Compound; Symmetry; Case; Theory; Result
Cu2CdSiTe2Se2; C2; (100) surface; r2SCAN+rVV10; valence band maximum below the vacuum level 4.88 eV
Mg3SeS2; P-3m1; -; DFT-HSE06; ΔE_f -1.52 eV per atom
La3Ni4Si4; Immm; -; DFT-r2SCAN; ΔE_f -0.76 eV per atom
K2BiCl5; Pnma; -; the Bethe-Salpeter equation (on r2SCAN's bands); "lowest singlet exciton binding energy from the Bethe–Salpeter equation 0.929 eV; energy offset ΔE of the lowest optically bright exciton from the lowest singlet state 142 meV; energy spacing from the lowest singlet exciton (S_1) to the first nondark one 142 meV; E(S_1) − E(T_1) 458.2 meV"